Computed values

intermetallic CoAuAgSn2 (11-20) in #156, 8.7 Å film | HSE03 | magnetic moment per atom: 0.4 μ_B/atom
intermetallic Fe3Ga2 (11-20) in #166, 4.0 Å film | HSE12 (remark: doubtful: the cells may be in different spin or electronic states, so their differences needn't come from the stated change) | magnetic moment per atom: 1.8 μ_B/atom
Ti6Ga2C in Fm-3m, (111) surface, 9.4 Å film | PBEsol | magnetic moment per atom: 0.3 μ_B/atom
BaSr2FeSn2O9 in P-3m1 | r2SCAN | magnetic moment per atom: 0.3 μ_B/atom
intermetallic Fe6Co5Ni (10-10) in #164, 6.9 Å film | HSE06 | magnetic moment per atom: 2.4 μ_B/atom
intermetallic Pt2Ni3 (110) in #139, 7.6 Å film | HSE06 (remark: doubtful: the cells may be in different spin or electronic states, so their differences needn't come from the stated change) | magnetic moment per atom: 0.7 μ_B/atom
NpSeO5 in #11 | HSE06+D3(BJ) | magnetic moment per atom: 0.1 μ_B/atom
HfZrVTeSe5 in #1 | HISS | magnetic moment per atom: 0.2 μ_B/atom
intermetallic VIrAl2 in #225 | PBEsol+SOC | magnetic moment per atom: 0.6 μ_B/atom
vanadium tin sulfide VSnS4 in #14, (001) facet, 9.3 Å film | r2SCAN | magnetic moment per atom: 0.3 μ_B/atom
intermetallic Rh2Pd13 (010) in #2, 11.6 Å film | r2SCAN (remark: doubtful) | magnetic moment per atom: 0.6 μ_B/atom
Mg2VI6 in C2/m | rVV10 | magnetic moment per atom: 0.3 μ_B/atom